Task: estimate the DFT (PBEsol) result for perovskite LaScO3 ((001) film at +2% biaxial strain, space group P21/m, pseudocubic axes a ≤ b) (remark: not checked against measurements).
Answer: lattice constant a 4.108 Å, lattice constant b 4.108 Å, lattice constant c 3.970 Å, volume per formula unit 66.97 Å³, mean bond angle at the anions that join octahedra 147.6 degrees and largest deviation of a cell angle from 90° 1.4 degrees

Task: estimate the r2SCAN+rVV10 result for a C atom (bonded to H, C and N, and to Ru of the surface; one of 2 alike) of intact adsorbed 1,3-dimethylimidazol-2-ylidene on uncovered (0001) face of ruthenium (coverage 0.99 per nm²).
Answer: bond length C-H 1.08 Å, bond length C-C 1.43 Å, bond length C-N 1.46 Å, bond length C-Ru (to the surface) 2.21 Å and height above the adsorbate-free surface's top heavy atom 2.2 Å

Task: estimate the CCSD(T)//ωB97X-D3(BJ) result for dissociative ionization of gas-phase PO2F by electron impact to give POF⁺ + O + 2e⁻ (remark: not checked against measurements).
Answer: thermochemical threshold energy at 0 K 16.60 eV

Q: What does rev-vdW-DF2//r2SCAN+rVV10 give for the reaction N-H* + HfCp(NMe2)3 → N-Hf(C5H5)(NMe2)2* + HNMe2 (HfCp(NMe2)3 = (cyclopentadienyl)tris(dimethylamido)hafnium) at a full inhibitor layer of hexafluoroacetylacetone (enol) (bound by Hhfac + NH2* → C5HO2F6* + NH3; 1.7 per nm²) on a-Si3N4 surface bearing 4.3 NH2 groups and 4.3 NH groups per nm² (1.16 nm² cell) (remark: not checked against measurements; a spectator ligand has slipped on or left its metal; its edge-sharing tetrahedra may be unusually reactive; one patch of a glass that a learned potential made; the slab has a lower form)?
A: The reaction energy (from the separated reactants to the adsorbed products) is 1.66 eV.

Task: estimate the ωB97M-V//ωB97X-D3(BJ) result for the reactant complex of the gas-phase reaction HfCpCl3 + Si(OH)(CH3)(OSiH3)2 → Hf(OSi(CH3)(OSiH3)2)Cl3 + CpH (singlet; second reactant: a molecular model of a silanol beside a methyl; surface modeled: a low-k organosilicate) (remark: not checked against measurements).
Answer: enthalpy at 298 K relative to the separated reactants -65.7 kJ/mol

Q: What does r2SCAN+rVV10//rev-vdW-DF2 give for the reaction Ta(CH3O)(NH)* → Ta(NH)* + CH3O* on N-terminated ε-TaN(10-11) (remark: the same calculation in rev-vdW-DF2 missed its lab check)?
A: The activation barrier from the adsorbed reactant is 1.02 eV.

Task: estimate the r2SCAN+rVV10 result for the reaction Cl* + H* → HCl(g) (recombinative desorption; both atoms leave one Si atom) with both atoms from the first of two neighbouring top atoms that aren't dimerised (SiH-Cl and SiH-H) on otherwise hydrogen-covered silicon (001)-(2×1) surface (2.36 nm² cell).
Answer: H-Cl distance at the transition state (a bond that the reaction forms) 1.46 Å, Si-H distance at the transition state (a bond that the reaction breaks) 1.79 Å, Si-Cl distance at the transition state (a bond that the reaction breaks) 2.88 Å and lower bound on the transition state's imaginary frequency 164 cm-1

Task: estimate the r2SCAN ΔSCF on r2SCAN+rVV10 geometries result for a C atom (bonded to 3 H and C) of intact adsorbed butanal on amorphous HfO2 surface at a coverage of 6.7 OH per nm² (coverage 0.84 per nm²) (remark: its lab check passed, but had no case like this; one small patch, and a learned potential made the glass; a bond of the surface opens).
Answer: core-level C 1s binding energy (from the vacuum level of the adsorbate-free surface, calibrated to one measured line) 289.65 eV

Q: What does r2SCAN meta-GGA give for an O atom (bonded to 4 In; 2.57 Å from the defect) at an O vacancy holding two H (charge +2; as one H on metal and a hydroxyl; the missing O was bonded to 2 In and 1 Ga; nearest metals Ga at 1.7 Å, In at 2.0 Å, In at 2.3 Å, In at 3.6 Å and Zn at 4.6 Å) in amorphous InGaZnO4 of low density (4.75 g/cm³) (remark: such values missed their lab check; a learned potential made the glass)?
A: The quadrupole coupling C_Q of ¹⁷O is 2.57 MHz and the field-gradient asymmetry η is 0.80.

Q: What does ωB97X-D3(BJ) give for the reactant complex of the gas-phase ligand exchange Pt(MeCp)(CH3)3 + AlH3 → PtH(MeCp)(CH3)2 + AlH2(CH3) (singlet)?
A: The C-Al Mayer bond order (longer additional bond between the two reactants) is 0.12 and the total Hirshfeld charge on the first reactant's atoms is 0.18 e.

Q: What does r2SCAN + Boltzmann transport with a constant relaxation time give for Re2Y in P63/mmc, no. 194 (r2SCAN structure) (remark: this method missed its lab check on Hall coefficients for a constant mean free path; the mean Hall coefficient's sign depends on the scattering that is assumed)?
A: The ordinary weak-field Hall coefficient at 295 K (negative if electron-like) (field along a) is 0.044 ×10⁻¹⁰ m³/C, the ordinary weak-field Hall coefficient at 295 K (negative if electron-like) (field along c) is 6.86 ×10⁻¹⁰ m³/C and the ordinary weak-field Hall coefficient at 295 K (negative if electron-like) (averaged over directions) is 2.32 ×10⁻¹⁰ m³/C.

Q: What does transition-state theory on r2SCAN+rVV10 give for the reaction H2(g) + Cl* → H* + HCl(g) (exchange with a surface group; the two bonds swap partners) at a surface C atom at a step's edge on otherwise H-covered 4H-SiC(0001) with bilayer steps (a neighbouring C bears H, 2.62 nm² cell) (remark: not checked against measurements; other bonds change too)?
A: The log10 of the rate of crossing the barrier in s⁻¹ (from the gas at 1 Torr, per free site, 1100 °C) is -4.2, the log10 of the rate of crossing the barrier in s⁻¹ (from the gas at 1 Torr, per free site, 1350 °C) is -2.7 and the log10 of the rate of crossing the barrier in s⁻¹ (from the gas at 1 Torr, per free site, 1600 °C) is -1.6.

Q: What does harmonic transition-state theory on optB88-vdW//rev-vdW-DF2 give for c-[CCCHCHCHCH]* + O* → c-[CCCCHCHCH]* + OH* on Rh(211) (remark: the same calculation in rev-vdW-DF2 missed its lab check on barriers)?
A: The log10 of the forward rate constant in s⁻¹ (200 °C, per site at unit coverages) is -1.9, the log10 of the forward rate constant in s⁻¹ (300 °C, per site at unit coverages) is 0.8, the log10 of the forward rate constant in s⁻¹ (400 °C, per site at unit coverages) is 2.7 and the log10 of the backward rate constant in s⁻¹ (300 °C, per site at unit coverages) is 1.0.

Task: estimate the r2SCAN meta-GGA result for a Zn atom (neighbours O at 1.95, 1.99 and 2.03 Å; H at 1.63 Å; nearest metal Zn at 2.79 Å; 1.63 Å from the defect) at interstitial H (charge -1; as H on metal; nearest metals Zn at 1.6 Å, Zn at 1.7 Å, In at 2.6 Å, In at 2.7 Å and In at 3.5 Å) in In-Ga-Zn oxide (amorphous, 3:1:1 metal atomic ratio) (remark: such values missed their lab check; a learned potential made the glass; usually not the lowest form at this charge; includes a lasting rearrangement of the glass; the sign means little, as η is near 1).
Answer: quadrupole coupling C_Q of ⁶⁷Zn 13.2 MHz and field-gradient asymmetry η 0.90

Task: estimate the HSE06-D3(BJ)//r2SCAN+rVV10 result for the reaction [C4H12NSi]* + Ru(dmbd)(CO)3 → [C4H12NSi]Ru(dmbd)(CO)2* + CO (Ru(dmbd)(CO)3 = tricarbonyl(2,3-dimethylbutadiene)ruthenium) at a full inhibitor layer of bis(dimethylamino)dimethylsilane (bound by SiMe2(NMe2)2 + H* → SiC4H12N* + C2H7N; 2.1 per nm²), less one molecule per cell, on a-SiO2 with a surface OH coverage of 4.1 per nm² (1.45 nm² cell) (remark: not checked against measurements; a higher saddle may lie on the way; an unconfirmed saddle; one patch of a glass that a learned potential made; the reference layer relaxed to a lower form; the slab has a lower form).
Answer: transition-state energy (relative to the separated reactants) 1.30 eV and activation barrier (from the adsorbed state) 2.01 eV

Q: What does PBEsol on rescaled r2SCAN geometries give for an isolated 1.86 nm thick (111) slab of Cu in Fm-3m, no. 225 (9 atomic layers, with 9 F atoms/nm² adsorbed in an ordered layer on the top face, 300 K, current along [10-1]) (remark: not checked against measurements)?
A: The ballistic conductance per width (Fermi level shifted by -0.2 eV) is 21.1 G₀/nm, the ballistic conductance per width (Fermi level shifted by -0.1 eV) is 21.5 G₀/nm, the ballistic conductance per width (Fermi level shifted by +0.1 eV) is 20.2 G₀/nm and the ballistic conductance per width (Fermi level shifted by +0.2 eV) is 20.5 G₀/nm.

Task: estimate the transition-state theory on rev-vdW-DF2//r2SCAN+rVV10 result for the reaction [CH3S]* + HfCp(NMe2)3 → NMe2* + [CH3S]Hf(C5H5)(NMe2)2 (HfCp(NMe2)3 = (cyclopentadienyl)tris(dimethylamido)hafnium) at a full inhibitor layer of methanethiol (bound by MeSH → CH3S* + ½ H2; 8.1 per nm²) on clean (110) facet of W (1.48 nm² cell, gas at 10 Pa) (remark: not checked against measurements; from a constrained structure, not a true saddle; the final products' energy is unknown; with estimated vibrations).
Answer: log10 of the net rate per site in s⁻¹, ignoring competing reactions (150 °C) -67.5, log10 of the net rate per site in s⁻¹, ignoring competing reactions (250 °C) -56.0 and log10 of the net rate per site in s⁻¹, ignoring competing reactions (350 °C) -48.1

Q: What does r2SCAN+rVV10 give for Sc in place of Al paired with O in place of N at the 180° domain wall on (10-10) in wurtzite AlN (the zigzag inversion boundary IDB*, charge +1, defect at (0.333, 0.667, 0) and (-0.333, 0.333, 0) of the non-polar parent's cell, one defect per 93 Å² of wall)?
A: The shortest bond of O (in its preferred domain) is 1.90 Å and the Bader charge of O (in its preferred domain) is -1.72 e.

Task: estimate the HSE06 on r2SCAN geometries result for the ISF lying in the (111) plane of BAs in F-43m, no. 216 (with 10×10²⁰ free electrons per cm³) (remark: not checked against measurements).
Answer: fault energy 67.0 mJ/m²

Q: What does r2SCAN meta-GGA give for PbAgLi2 in F-43m, no. 216 (r2SCAN structure)?
A: The product ρλ of resistivity and mean free path (constant mean free path) is 12.9 ×10⁻¹⁶ Ω m².

Q: What does HSE06-D3(BJ)//r2SCAN+rVV10 give for the etch reaction CuO(s) + 2 Hacac(g) → Cu(acac)2(g) + H2O(g) of bulk CuO in P21/c (remark: only r2SCAN+rVV10 has a lab check's verdict; r2SCAN+rVV10 distorts this crystal's cell)?
A: The overall reaction energy per atom removed is 0.19 eV.

Task: estimate the ωB97M-V//ωB97X-D3(BJ) result for gaseous TaH2Cl (name: chlorodihydridotantalum).
Answer: change in the cation's energy on relaxing from the neutral's geometry -0.37 eV

Q: What does scalar-relativistic PBE0 give for the Li + Pb system (two neutral atoms in free space) (lowest electronic state found, head-on collision, by centre-of-mass energy) (remark: not checked against measurements)?
A: The distance of closest approach (at 300 eV) is 0.566 Å, the distance of closest approach (at 1000 eV) is 0.3669 Å and the distance of closest approach (at 3000 eV) is 0.2284 Å.

Q: What does rev-vdW-DF2 give for Ni(111): cyclo[CH2CH2CH2CH2CH2]* → cyclo[CH2CH2CH2CH2CH]* + H* (remark: this method missed its lab check)?
A: The activation barrier from the adsorbed reactant is 0.72 eV and the energy of the transition state relative to the gas-phase reactant is 0.20 eV.

Q: What does DFT (PBEsol) give for Ce:Hf0.5Zr0.5O2 in the non-polar Pbcn phase, 6.25% Ce on cation sites (stress-free, one quasi-random Hf15Zr15Ce2O64 cell) (remark: not checked against measurements)?
A: The energy relative to the polar Pca21 phase is 84.4 meV per formula unit.

Task: estimate the r2SCAN + T-matrix and Boltzmann transport result for Mg_{i} in c-In2O3 (charge +2, no free-carrier scattering, 1e20 defects/cm³) (remark: this method missed its lab check on dopants that give free carriers; the defect's scattering is probably a little low).
Answer: lattice thermal conductivity at 300 K (with only the defect's force-constant change, as if it had no mass) 11.6 W/(m K)

Q: What does r2SCAN ΔSCF on r2SCAN+rVV10 geometries give for a Mo atom (bonded to 5 Cl, and to 4 Co of the surface) of intact adsorbed MoCl5 on bare Co(0001) (coverage 1.19 per nm²) (remark: not checked against measurements; at best metastable, as a reacted form is lower; about the mean of a spin-split line; may include a change of magnetic state; less sure for a transition metal in a compound)?
A: The core-level Mo 3d5/2 binding-energy shift (relative to Mo bonded to 6 C in gaseous hexacarbonylmolybdenum, after adding the adsorbate-free surface's work function) is -1.60 eV and the final-state (screening) part of the Mo 3d5/2 shift (relative to Mo bonded to 6 C in gaseous hexacarbonylmolybdenum, after adding the adsorbate-free surface's work function) is -3.63 eV.

Task: estimate the PBEsol ΔSCF on r2SCAN+rVV10 geometries result for a Hf atom (bonded to 4 O, and to O of the surface) of intact adsorbed Hf(OMe)4 on O-terminated TiN(111) (1 ML of O on the sites of the next N layer, with H on one third of the O atoms) (coverage 1.08 per nm²) (remark: its lab check passed, but had no case like this; an idealized termination; its calibration, in a metal, may not carry over; the hole is probably overscreened in this small cell; less sure for a transition metal in a compound).
Answer: core-level Hf 4f7/2 binding energy (from the Fermi level, calibrated to one measured line) 16.62 eV

Task: estimate the RPBE//rev-vdW-DF2 result for H/RhSi(011) with Si termination (MnP-type, b < a < c setting) (1.58 nm² cell) (remark: not checked against measurements).
Answer: mean formation energy per adsorbate (24.0 per nm², against H2(g)) 0.17 eV

Q: What does r2SCAN+rVV10//rev-vdW-DF2 give for a (102) slab of NiSi in Pnma, no. 62 (outer planes as cut: Si/Si/Ni/Si at depths of 0.0/0.1/0.3/0.4 Å, axes: 5.2 × 3.4 × 5.6 Å) (remark: not checked against measurements)?
A: The work function is 4.79 eV.
As measured, NiSi (Pnma) has a work function of 4.84 eV.

Q: What does scalar-relativistic r2SCAN give for the Ar + Pb system (two neutral atoms in free space) (lowest electronic state found, head-on collision, by centre-of-mass energy) (remark: not checked against measurements; lacks spin-orbit coupling, which matters here)?
A: The distance of closest approach (at 1 eV) is 2.364 Å, the distance of closest approach (at 3 eV) is 2.101 Å, the distance of closest approach (at 10 eV) is 1.783 Å, the distance of closest approach (at 30 eV) is 1.483 Å and the distance of closest approach (at 100 eV) is 1.156 Å.

Q: What does HSE06 (partly with r2SCAN force constants) + T-matrix and Boltzmann transport give for N_{O} in beta-Ga2O3 (threefold (two tetrahedral Ga neighbors) O site, charge +1, N relaxed off the site, no free-carrier scattering, 1e20 defects/cm³) (remark: the same calculation in r2SCAN missed its lab check on dopants that give free carriers; the defect's scattering is probably a little low)?
A: The mean phonon-defect scattering rate (1.5 THz) is 0.88 ns⁻¹, the mean phonon-defect scattering rate (2 THz) is 4.9 ns⁻¹, the mean phonon-defect scattering rate (3 THz) is 16 ns⁻¹, the mean phonon-defect scattering rate (4 THz) is 64 ns⁻¹ and the mean phonon-defect scattering rate (6 THz) is 76 ns⁻¹.